formula; symmetry; system; theory; remark; result
ordered Ge₀.₁Si₀.₉; R3m, no. 160; in the unit cell of SnSi₉; DFT (PBE); -; "mean nearest-neighbour distance 2.413 angstrom; average distance from the Ge site to its 4 nearest neighbors 2.443 angstrom"
V₂TiHfO₈; Cmm2, no. 35; (010) plane strained biaxially by +2%, remaining dimensions unchanged; DFT (r2SCAN); -; "mean nearest-neighbour distance 1.909 angstrom; minimum first-shell coordination distance d_min of V 1.798 angstrom; d_max from V to its first coordination shell 2.108 angstrom"
MnGeO₄; Cmmm, no. 65; [001], [010] shear strain component = +3%; DFT (PBE); -; "mean nearest-neighbour distance 1.885 angstrom; minimum first-shell coordination distance d_min of O 1.879 angstrom; d_max from O to its first coordination shell 1.954 angstrom"
GeSi₂O₆; C2, no. 5; (010) plane strained biaxially by +1.5%, remaining dimensions unchanged; DFT (PBE); -; "mean nearest-neighbour distance 1.657 angstrom; minimum first-shell coordination distance d_min of O 1.639 angstrom"
CrZrCSi; R3m, no. 160; in the unit cell of TiCrCSi; DFT (PBEsol); -; "mean nearest-neighbour distance 2.116 angstrom; average distance from the Zr site to its 3 nearest neighbors 2.200 angstrom"
Sn₂PbBaO₆; I4mm, no. 107; in the unit cell of BaPbTi₂O₆; DFT (PBEsol); -; "mean nearest-neighbour distance 2.118 angstrom; average distance from the Sn site to its 5 nearest neighbors 1.976 angstrom"
tin monoxide; Pmn2₁, no. 31; uniaxial strain ∥ [001]: +1%, transverse dimensions constant; PBE+D3(BJ); -; "mean nearest-neighbour distance 2.153 angstrom; minimum first-shell coordination distance d_min of O 2.153 angstrom; d_max from O to its first coordination shell 2.167 angstrom"
ordered GeSe₀.₅Te₀.₅; Pmn2₁, no. 31; [001], [010] shear strain component = +1.12%; r2SCAN+rVV10; -; "mean nearest-neighbour distance 2.639 angstrom; minimum first-shell coordination distance d_min of Se 2.540 angstrom; d_max from Se to its first coordination shell 2.606 angstrom"
titanium orthosilicate; F-43m, no. 216; in the unit cell of HfSiO₄; DFT (PBE); -; "mean nearest-neighbour distance 1.733 angstrom; average distance from the Ti site to its 4 nearest neighbors 1.889 angstrom"
Pb2SeTe; Pm; +3% biaxial strain in the (010) plane, other dimensions held; DFT (r2SCAN); -; "mean nearest-neighbour distance 3.049 angstrom; minimum first-shell coordination distance d_min of Se 2.936 angstrom; d_max from Se to its first coordination shell 3.566 angstrom"
MoCrO₆; Amm2, no. 38; in the unit cell of WMoO₆; rev-vdW-DF2; doubtful; "mean nearest-neighbour distance 1.773 angstrom; average distance from the Cr site to its 5 nearest neighbors 1.846 angstrom"
ordered Ge₀.₂₅Si₀.₇₅C; Cm, no. 8; [001], [010] shear strain component = +3%; DFT (PBEsol); -; "mean nearest-neighbour distance 1.891 angstrom; minimum first-shell coordination distance d_min of Si 1.873 angstrom; d_max from Si to its first coordination shell 1.923 angstrom"
TiWO5; I4mm; on the lattice of HfWO5; DFT (PBE); -; "mean nearest-neighbour distance 1.904 angstrom; average distance from the Ti site to its 5 nearest neighbors 1.986 angstrom"
germanium selenide; -; two-dimensional crystal, +1.5% equibiaxial in-plane strain; DFT (PBE); -; "mean nearest-neighbour distance 2.534 angstrom; thickness d from the bottommost to the topmost atom 2.579 angstrom; minimum first-shell coordination distance d_min of Se 2.534 angstrom; d_max from Se to its first coordination shell 2.677 angstrom"
MoSbI; P-6m2, no. 187; in the unit cell of MoAsI; rev-vdW-DF2; -; "mean nearest-neighbour distance 2.724 angstrom; average distance from the Sb site to its 3 nearest neighbors 2.700 angstrom"
SnGeBi₂Te₅; R3m, no. 160; (0001) plane strained biaxially by -1.5%, remaining dimensions unchanged; rev-vdW-DF2; -; "mean nearest-neighbour distance 3.012 angstrom; minimum first-shell coordination distance d_min of Ge 2.856 angstrom; d_max from Ge to its first coordination shell 3.206 angstrom"
In8Se7S; P3m1; +2.25% shear strain between [11-20] and [0001]; PBE+D3(BJ); -; "mean nearest-neighbour distance 2.644 angstrom; minimum first-shell coordination distance d_min of S 2.568 angstrom; d_max from S to its first coordination shell 2.569 angstrom"
Ag₄Na₄SeSTe₂; I4mm, no. 107; (001) plane strained biaxially by +3.6%, remaining dimensions unchanged; DFT (r2SCAN); -; "mean nearest-neighbour distance 2.897 angstrom; minimum first-shell coordination distance d_min of Ag 2.735 angstrom; d_max from Ag to its first coordination shell 3.275 angstrom"
FeGaO2Br2; -; sheet; DFT (PBEsol); -; "mean nearest-neighbour distance 2.114 angstrom; thickness d from the bottommost to the topmost atom 5.445 angstrom; length of lattice vector a 3.412 angstrom; unit-cell edge length b 3.693 angstrom; average distance from the Br site to its 2 nearest neighbors 2.495 angstrom"
ordered CoGe₀.₂₅Si₀.₇₅; P2₁, no. 4; uniaxial strain ∥ [010]: +3.6%, transverse dimensions constant; DFT (r2SCAN); -; "mean nearest-neighbour distance 2.301 angstrom; minimum first-shell coordination distance d_min of Co 2.286 angstrom; d_max from Co to its first coordination shell 2.460 angstrom"
PdCaO₂; Imma, no. 74; in the unit cell of PbPdO₂; DFT (PBEsol); -; "mean nearest-neighbour distance 2.070 angstrom; average distance from the Ca site to its 4 nearest neighbors 2.236 angstrom"
GaAuSeTe; P-6m2, no. 187; in the unit cell of InGaSeTe; PBE+D3(BJ); -; "mean nearest-neighbour distance 2.522 angstrom; average distance from the Au site to its 4 nearest neighbors 2.571 angstrom"
molybdenum disulfide; -; two-dimensional crystal, in the unit cell of MoSe₂; DFT (PBEsol); -; "mean nearest-neighbour distance 2.421 angstrom; thickness d from the bottommost to the topmost atom 3.036 angstrom; average distance from the S site to its 3 nearest neighbors 2.421 angstrom"
Ga3AlN4; P-43m; +1.6% biaxial strain in the (001) plane, other dimensions held; DFT (PBEsol); -; "mean nearest-neighbour distance 1.935 angstrom; minimum first-shell coordination distance d_min of N 1.916 angstrom; d_max from N to its first coordination shell 1.968 angstrom"